DFT results

At the r²SCAN level, F6K3NaRb2 [C2] shows a conduction-band effective mass of 0.55 m_0.
At the r²SCAN level, MgNOSc [Pmma] shows a conduction-band effective mass of 0.73 m_0.
According to vdW-DF-cx, AuCl2CsIRb3 [Pm] has a conduction-band effective mass of 0.69 m_0.
According to r2SCAN+SOC, ClHIK [Pm] has a conduction-band effective mass of 0.43 m_0.
At the LDA+U level, Li5CuO4 [C2/m] shows a conduction-band effective mass of 1.13 m_0.
According to r2SCAN+rVV10, F6HgPt [R-3] has a conduction-band effective mass of 2.18 m_0.
According to GGA-PBEsol, MnS2Sc2Se2 [P1] has a conduction-band effective mass of 2.66 m_0.
According to r²SCAN, LiCaP [P4/nmm] has a conduction-band effective mass of 0.26 m_0.
According to r²SCAN, CdHgMgS3 [Cm] has a conduction-band effective mass of 0.18 m_0.
At the GLLB-SC level, SrCa2NSb [P4/mmm] shows a conduction-band effective mass of 0.24 m_0.
At the HISS level, Br2Cl2MgRb2 [I4/mmm] shows a conduction-band effective mass of 0.37 m_0.
According to GGA-PBEsol, Sr2SiO4 [Fddd] has a conduction-band effective mass of 0.42 m_0.
At the r²SCAN level, AlAs3Ga4Sb2 [Cm] shows a conduction-band effective mass of 0.05 m_0.
According to r²SCAN, Cs2F4Sr [I4/mmm] has a conduction-band effective mass of 0.48 m_0.
At the r²SCAN level, Br2Cl4Cs2Zr [C2/m] (remark: doubtful) shows a conduction-band effective mass of 2.43 m_0.
According to GGA-PBEsol, AlB4P4Sb [I-4] has a conduction-band effective mass of 0.34 m_0.
According to HSE, Ca2Cd3O6Zn [C2] has a conduction-band effective mass of 0.38 m_0.
According to MS1, BCdCl2CsO3Zn [R3] has a conduction-band effective mass of 0.56 m_0.
At the AM05 level, Na2PSe4Tl [I-42m] shows a conduction-band effective mass of 1.45 m_0.
At the HSE06+D3(BJ) level, CaI6Th [C2/m] shows a conduction-band effective mass of 0.67 m_0.
At the vdW-DF-cx level, Sb3ScSe2Te4 [R3m] shows a conduction-band effective mass of 0.14 m_0.
At the LDA level, Ga2MgO4 [Cmcm] shows a conduction-band effective mass of 0.26 m_0.
At the r2SCAN+D3(BJ) level, IPTe [P3m1] (remark: doubtful) shows a conduction-band effective mass of 0.23 m_0.
According to r²SCAN, CdI4Na2 [I-42m] has a conduction-band effective mass of 0.49 m_0.
At the r²SCAN level, La3P3Se2Sr3Te [Cm] (remark: doubtful) shows a conduction-band effective mass of 0.40 m_0.
According to GGA-PBEsol, RbSbCl3F [P1] (remark: doubtful) has a conduction-band effective mass of 0.79 m_0.
At the mBEEF level, SrCa3S4 [P4/mmm] (remark: doubtful) shows a conduction-band effective mass of 0.46 m_0.
According to GGA-PBEsol, LaNb2O8Y [I-4] (remark: doubtful) has a conduction-band effective mass of 2.92 m_0.
At the GGA-PBEsol level, Mg2P3SbSi2 [C2] shows a conduction-band effective mass of 0.30 m_0.
At the r2SCAN+D4 level, Br4Cs3Fr2H [Cm] shows a conduction-band effective mass of 0.60 m_0.
At the r²SCAN level, Na3BaCa2P2Sb [Amm2] shows a conduction-band effective mass of 0.49 m_0.
At the WC level, GaHfLiPt [F-43m] shows a conduction-band effective mass of 1.68 m_0.